{"formula": "YOBr", "sg": "P4/nmm, tetragonal", "xc": "GLLB-SC", "theoretical excess of the least direct gap over the band gap in GLLB-SC [eV]": 0.00}